Computed values

Lu4Se3O4 (Amm2)
functional: HSE06
remark: doubtful: the k-mesh, or the interpolation on it, may be too coarse
calculated band gap: 1.6 eV

CsRb5Cl2Br4 (C2/m)
functional: HSE12
calculated band gap: 5.9 eV